Calculations on Sr2Zn3Al5 in P-4m2 (-3% biaxial strain in the (110) plane) with GGA-PBEsol yield a volume of 19.8 Å³/atom.